compound  symmetry  case  functional  result
SrNi4P2  Cmmm  -  GGA-PBEsol  average volume per atom 14 Å³ per atom
orthorhombic AgTlK₂H₄  Imm2  -  PET-MAD-S 1.6 (machine-learned potential)  ΔH_f -0.1 eV/atom
monoclinic Mo₂SSe₂Te  Cm  -  r2SCAN+D3(BJ)  ΔH_f -0.7 eV/atom
trigonal Sn₅NiY₃  P31m  neutral vacancy on the tin sublattice (VSn) (10-fold site), 27-atom host supercell  r2SCAN+rVV10  electronic DOS in a window of about ±0.4 eV centered on the Fermi energy 0.545 states/eV per atom